compound	space group	method	ρ$_{calc}$ [g cm⁻³]
Cs$_{2}$CoCl$_{6}$	I4/mmm	r²SCAN+U+rVV10	3.52